First-principles data

GaInO₄Zn (R3m), lithium in an interstitial position (Liᵢ), modeled as ordered, q = +1 defects at 1E20/cm³, 300 K, single-mode relaxation-time approximation, no phonon scattering by electrons or holes by HSE06 (partly with r2SCAN force constants) + T-matrix and Boltzmann transport (remark: the same calculation in r2SCAN missed its lab check on dopants that give free carriers; the defect's scattering is probably a little low; the real, disordered material conducts heat much less well) => phonon mean free path (below which 50% of the heat is carried) 190 nm